O migration along the Σ5 (210)[001] symmetric tilt grain boundary in fcc Au; PBEsol (remark: the same calculation in r2SCAN missed its lab check); migration barrier of the interstitial O (along [001]): 0.25 eV; migration barrier of the interstitial O (along [1-20]): 0.32 eV
wolfram (Im-3m), randomly placed Cu atoms on W sites, 12.0 per 100 lattice sites, atoms at rest, averaged over directions; r²SCAN + Kubo-Greenwood on PBEsol geometries (remark: spin-orbit coupling, which is left out, would probably raise it); residual resistivity: 69.7 μΩ cm; residual resistivity per defect concentration: 5.8 μΩ cm per % of sites
cyclo[C(CH3)CH2CH2CH2CH]* + * → cyclo[C(CH3)CH2CH2CHCH]* + H* on HfN(100) (Hf/N-terminated); r²SCAN+rVV10//rev-vdW-DF2 (remark: not checked against measurements); reaction energy (each species adsorbed separately): -0.22 eV
Ir substituting for one Rh atom at a depth of 4.3 Å in Rh(111); rev-vdW-DF2 (remark: this method missed its lab check on pure metals); substitution energy (Ir taken from solid Ir, Rh returned to solid Rh): -0.08 eV
H-terminated Ge(110) (one H per surface Ge atom), etch step (*Ge)(*GeH)2Ge(NH2) + HCl(g) → (*Ge)(*GeH)GeCl(NH2) + *GeH2 (HCl breaking the Ge-Ge chain bond), 1.36 nm² cell; r²SCAN+rVV10 (remark: this method missed its lab check on barriers; a higher saddle may lie on the way); transition-state energy (relative to the separated reactants): 1.34 eV; reverse barrier: 0.58 eV
m-hafnium(IV) oxide, nitrogen–zirconium defect pair (NO–ZrHf), charge +2, spin 1/2, on the O site with 3 Hf at a mean 2.08 Å, about C1 symmetry, nucleus: Hf with 6 O at 2.05 to 2.23 Å and 1 N at 2.24 Å, 2.24 Å from the atom with the most spin; DD-PBE0 on HSE06 geometries (remark: the isotropic part lacks core polarization); isotropic ¹⁷⁷Hf hyperfine coupling a: -14.5 MHz; axial ¹⁷⁷Hf hyperfine coupling b (A∥ = a + 2b): -0.77 MHz
SiF3–NHSi(CH3)3 in aqueous solution, before any attack on the bond shown by the dash; ωB97M-V/SMD//B3LYP-D4; Si-N Wiberg bond order (bond to the leaving group): 0.89; intrinsic atomic orbital charge on the central Si: 2.07 e; intrinsic atomic orbital charge on the leaving N: -1.21 e; HOMO energy: -10.010 eV; LUMO energy (may be a diffuse state): 0.775 eV
α-tellurium(IV) oxide, interstitial silver (Ag(i)); r2SCAN (remark: the spin is unsure; a lower state may be missing); unpaired electrons (charge +3): 0.0; unpaired electrons (charge +2): 1; unpaired electrons (charge +1): 0.0; unpaired electrons (charge -1): 0.0; local moment on the Ag atom (charge +2, in its PAW sphere): 0.35 μB
H-terminated Si0.5Ge0.5(100)-(2×1) (one H per dimer atom) after addition of 4.9 HCl per nm², recoil ejection of SiHCl2 from the surface, kick along the outward normal to the group SiHCl2 as a whole, which has 1 Si-Ge bond to the surface and whose Si lies 2.42 Å below the highest atom, 1.22 nm² cell at 0 K, one trajectory after a recoil of 2.918 eV; r²SCAN molecular dynamics (remark: may be off, as the trajectory didn't conserve energy well); rise of the SiHCl2 (at 22.79 fs): 0.520 Å; rise of the SiHCl2 (at 49.19 fs): 1.04 Å; rise of the SiHCl2 (at 82.19 fs): 1.52 Å; rise of the SiHCl2 (at 132.79 fs): 2.00 Å; rise of the SiHCl2 (at 220.79 fs): 2.50 Å; rise of the SiHCl2 (at 352.79 fs): 3.00 Å
vanadium disilicide (P6_222), free-standing 2.32 nm thick (0001) film, 11 atomic layers; PBEsol on rescaled r²SCAN geometries; largest atomic magnetic moment: 1.03 μB; lowest atomic magnetic moment (negative if opposed to the largest): -0.01 μB; net sum of the atomic magnetic moments (per 33-atom cell): 2.40 μB
monoclinic ZrO2 (P21/c), Nb on Zr's site next to interstitial O, charge -1; r2SCAN (remark: such values missed their lab check, which had only other elements); initial-state Zr 3d binding-energy shift from the perfect crystal (one atom 2.6 Å from the defect's centre): -0.15 eV; initial-state Zr 3d binding-energy shift from the perfect crystal (one atom 2.7 Å from the defect's centre): 0.17 eV
amorphous ternary oxide containing indium and zinc in a mole ratio of 1 to 3, In atom (bonded to 5 O; 2.58 Å from the defect) at an O vacancy (charge +2; the missing O was bonded to 2 In and 2 Zn; nearest metals Zn at 2.3 Å, Zn at 2.4 Å, In at 2.5 Å, In at 2.6 Å and Zn at 2.9 Å); LAK on r²SCAN geometries (remark: such values missed their lab check, which had only other elements; a learned potential made the glass); quadrupole coupling C_Q of ¹¹⁵In: -273 MHz
amorphous ternary oxide containing indium and zinc in a mole ratio of 1 to 5, 12 O atoms (those within 4 Å of the defect) at interstitial H (charge -1; as H on metal; nearest metals Zn at 1.7 Å, Zn at 1.8 Å, Zn at 2.2 Å, Zn at 2.7 Å and Zn at 2.7 Å); r2SCAN (remark: not checked against measurements; a learned potential made the glass; usually not the lowest form at this charge; without the cell's charged background, about 0.2 eV higher per unit of positive charge); mean initial-state O 1s binding-energy shift (relative to the same atoms without the defect): -0.21 eV
amorphous ternary oxide containing indium and gallium in a mole ratio of 1 to 1, O vacancy holding one H (charge 0; as H on metal; the missing O was bonded to 1 In and 2 Ga; nearest metals Ga at 1.8 Å, In at 2.1 Å, Ga at 2.8 Å, In at 3.5 Å and Ga at 3.7 Å); HSE06 (remark: not checked against measurements; a learned potential made the glass; it may ionize in a larger cell); energy relative to the mean of the two neighbouring charge states (positive if this form is never stable): 0.87 eV
rutile SnO2 (P42/mnm), Ta on Sn's site next to a vacancy of Sn, in its lowest form at each charge; r2SCAN (remark: not checked against measurements); relaxation volume (charge -3, Fermi level at the valence band top): 7.3 Å³; relaxation volume (charge -3, Fermi level at the conduction band bottom): -18.4 Å³; slope of the formation energy with tensile biaxial strain in the (001) plane (charge -3, Fermi level at the valence band top): -174 meV/%; slope of the formation energy with tensile strain under uniaxial stress along [100] (charge -3, Fermi level at the valence band top): -35 meV/%
O vacancy with added NH near the a-La2O3/a-SiO2 interface, 0.5 Å into the amorphous La2O3 from interface 1; r2SCAN (remark: one site in one model; one charge is only metastable; the glass itself may hold the carrier; the passivant doesn't stay bonded at the defect; a lower electronic state wasn't relaxed; includes a wider rearrangement of the stack; involves a charge at which the stack's own anions bond to each other; an unsure charge correction; its depth differs with its charge; the same calculation in HSE06 missed its lab check); transition level above valence band of amorphous La2O3 (+6/+5): -0.31 eV
an extra Sb atom in amorphous Ta50Si20N30, relaxed from the largest voids, mean over sites; RPBE on r²SCAN geometries (remark: the same calculation in r2SCAN missed its lab check; a learned potential made the glass; an estimate, as the glass settled further at some sites; other atoms move most in some hops; single hops understate the barrier to diffusion); solution energy at the easiest hop's saddle (against bulk Sb): 3.54 eV
a-InGaZnO (In:Ga:Zn = 3:2:1), O atom (bonded to 1 In and 2 Zn; 2.82 Å from the defect) at interstitial H (charge +1; as a hydroxyl; nearest metals Ga at 2.4 Å, Zn at 2.5 Å, Ga at 2.8 Å, Zn at 2.9 Å and Ga at 3.1 Å); r2SCAN (remark: such values missed their lab check; a learned potential made the glass); quadrupole coupling C_Q of ¹⁷O: -4.37 MHz; field-gradient asymmetry η: 0.73
titanium trialuminide (I4/mmm), randomly placed Ti atoms on Al sites, D022 structure, 12.0 per 100 lattice sites, or 16% of the Al sites, begun with parallel moments; r²SCAN on PBEsol geometries (remark: from only two cells; this functional tends to overestimate metals' moments; relaxed without spin); density of states at the Fermi level: 0.56 states/(eV atom)
aqueous oxidation of the Si-C bond in SiF3-CH2SiH3, a cluster model of SiC or SiCO, by H2SO5, 3 further explicit waters, etchant at 1 mol/L, its parts already together, multistep oxidation; PBE0-D3(BJ)/SMD//B3LYP-D4 (remark: this method missed its lab check; B3LYP-D4 and ωB97M-V disagree, so the saddle may be misplaced); Gibbs energy barrier at 25 °C (largest rise from the reactants or any minimum reached first): 125.6 kJ/mol; log10 of the Eyring rate per bond in s⁻¹ (25 °C, 1 mol/L of preassociated etchant): -9.2
a bilayer of GaSe-type Ga2SeTe (Se-Ga-Ga-Te from the bottom) on ZrSe2 with its upper layer shifted 5/6 of the cell's long diagonal from AbC CaaC stacking, sites lettered from the bottom, anions in capitals, strained to a common lattice, AbC AbbA is at 1/3; r²SCAN+rVV10 (remark: not checked against measurements); energy relative to AbC AbbA stacking: 55.38 meV per unit cell; interlayer spacing between the facing atomic planes: 3.560 Å; electrostatic potential step (vacuum above minus below): 432.2 mV
dissociation of adsorbed CH3CCHC into CH2CCHC* and H* on Al-terminated Ni2Al3(10-11); rev-vdW-DF2 (remark: this method missed its lab check); activation barrier from the adsorbed reactant: 1.05 eV
scission of the Si-N bond of Si(OH)3-NH2 (a Si3N4 model cluster) by HF2⁻ in aqueous solution, no further explicit waters, etchant at 1 mol/L, associative path; ωB97M-V/C-PCM//B3LYP-D4 (remark: this method missed its lab check; with so few waters the separated reactants lie too high, so the etchant seems too reactive); Gibbs energy of the reactant complex relative to the separated reactants (25 °C): -2.2 kJ/mol; Gibbs energy of the first transition state relative to the separated reactants (Si-F forms, 25 °C): 39.0 kJ/mol; Gibbs energy of the first intermediate relative to the separated reactants (adduct, 25 °C): 13.9 kJ/mol; Gibbs energy of the second transition state relative to the separated reactants (H transfer, 25 °C): 50.3 kJ/mol; Gibbs energy of the second intermediate relative to the separated reactants (adduct, 25 °C): -10.3 kJ/mol; Gibbs energy of the third transition state relative to the separated reactants (Si-N breaks, 25 °C): -2.1 kJ/mol
O vacancy with added H and F near the interface of amorphous Al2O3 on amorphous SiO2, 0.6 Å into the amorphous Al2O3 from interface 1; TASK (remark: one site in one model; shallow levels aren't counted; includes a wider rearrangement of the stack); stable charge with the Fermi level at the VBM of amorphous Al2O3: 2 e; stable charge with the Fermi level at the CBM of amorphous Al2O3: 0.00 e
gas-phase electron-impact dissociative ionization of LaCl3·THF to neutral LaCl2·THF + Cl⁺, with 2 electrons outgoing, thf: tetrahydrofuran; PBE0-D3(BJ)//ωB97X-D3(BJ) (remark: not checked against measurements); thermochemical threshold energy at 0 K: 18.51 eV
AlH(CH3)2* → Al(CH3)2* + H* over Al/Ni-terminated NiAl(110) carrying 2.4 dmap/nm², 1.64 nm² cell, dmap: 1-dimethylamino-2-propoxide; r²SCAN+rVV10//rev-vdW-DF2 (remark: the same calculation in rev-vdW-DF2 missed its lab check on clean surfaces' barriers; the layer rearranges into a higher form than its reference, and a lower one may exist; an adsorbed state may be short-lived; the layer has a lower arrangement that the search missed; only an estimate, as no saddle converged; the top lies below the separated reactants or products); activation barrier from the adsorbed reactant: -0.08 eV
A-lanthanum sesquioxide, silicon–vacancy defect pair (SiLa–VLa), charge -1, spin 1/2, about C1 symmetry, nucleus: La with 7 O at 2.35 to 2.67 Å, 2.49 Å from the atom with the most spin, mean of 2 alike; r²SCAN on HSE06 geometries (remark: this charge is never the stable one; the isotropic part lacks core polarization); isotropic ¹³⁹La hyperfine coupling a: -28.1 MHz; axial ¹³⁹La hyperfine coupling b (A∥ = a + 2b): 2.02 MHz
carborundum (F-43m), Ga on Si's site at the perfect screw dislocation, Burgers vector 1/2⟨110⟩, line along ⟨110⟩, core structure: glide set, reconstructed with a double period, one defect per 12.3 Å of line; dielectric-dependent r²SCAN hybrid on r²SCAN geometries (remark: the same calculation in r2SCAN missed its lab check in Si); binding energy to the dislocation (positive if they attract, charge -1): 0.58 eV
(01-12) facet of InF3, reaction In* + 3 F* + 2 CH3SH(g) → In vacancy + InF(SCH3)2(g) + 2 HF(g) at a top In atom (originally bonded to 6 F), 1.17 nm² cell; r²SCAN+rVV10 (remark: this method missed its lab check on which materials etch); overall reaction energy per atom removed: 4.23 eV
the aqueous cleavage of the Ge-Si bond of GeH(OH)2-SiH3 (a cluster model of SiGe) by HF2⁻ with NH4⁺, 3 further explicit waters, etchant at 1 mol/L, its parts already together, associative path; ωB97M-V/C-PCM//B3LYP-D4 (remark: this method missed its lab check; ωB97M-V's barriers for Ge and SiGe are far above those from measured etch rates); Gibbs energy barrier at 25 °C (largest rise from the reactants or any minimum reached first): 152.4 kJ/mol; log10 of the Eyring rate per bond in s⁻¹ (25 °C, 1 mol/L of preassociated etchant): -13.9
hexagonal germanium(IV) oxide, diffusion of interstitial palladium, path: the lowest for long-range travel along one line, charge +2; HSE06 (remark: a rival form or path lies close; not checked against measurements); lowest principal value of the saddle's elastic dipole less the ground state's orientation average (positive if it expands the crystal): -1.2 eV; middle principal value of the saddle's elastic dipole less the ground state's orientation average (positive if it expands the crystal): 0.1 eV; highest principal value of the saddle's elastic dipole less the ground state's orientation average (positive if it expands the crystal): 5.0 eV
La,Y-codoped m-Hf0.5Zr0.5O2 (P21/c), 6.25% La and 6.25% Y per cation site, compensating V_O on 3.12% of O sites, stress-free, one quasi-random Hf14Zr14La2Y2O62 cell; r²SCAN+rVV10; density: 7.645 g/cm³; effective polar phonon frequency: 324 cm-1